## YbRu2Ge2 [I4/mmm], (100) surface, 6.3 Å film
r²SCAN+SOC results
remark: doubtful: the average over energy may be far from the value at the Fermi level itself, and can even change the other way
DOS within ~0.2 eV of E$_F$: 2.611 states/eV per atom

## KGeVCl6 [P312], (11-20) surface, 6.5 Å film
HSE06 results
average nearest-neighbour interatomic distance: 2.387 angstrom
film thickness t from the outermost nuclear positions: 5.243 angstrom
minimum interatomic distance: 2.228 angstrom

## trigonal Sn$_2$PtSe$_6$ [P$\bar{3}$1m, trigonal], neutral Pt$_{\mathrm{Sn}}$ defect, 27-atom supercell, elemental reference states
rVV10 results
formation energy E$_f$: 0.1 eV

## tetragonal LiCuGa$_2$Se$_4$ [I$\bar{4}$2m, tetragonal]
PBEsol results
arithmetic mean of the Voigt and Reuss shear moduli: 23.71 GPa
Hill Young's modulus E$_H$: 62.10 GPa
elastic constant C$_{11}$: 74.36 GPa
elastic constant C$_{12}$: 46.23 GPa

## monoclinic MoB [C2/c, monoclinic], Zr$_{\mathrm{Mo}}$ defect, 1 out of 14
r²SCAN results
DOS within ~0.4 eV of E$_F$: 0.403 states/eV per atom

## TaRu3, (0001) film, about 9 Å thick
v2-sregTM results
electron work function: 4.7 eV

## tetragonal MnNiCu$_2$ [I$\bar{4}$m2, tetragonal]
PBEsol results
average volume per atom: 11 Å³ per atom

## SbSe2, neutral Sb-on-Se antisite in a sheet, 48-atom cell, Se-rich
PBEsol results
remark: doubtful
formation energy E$_f$: 0.3 eV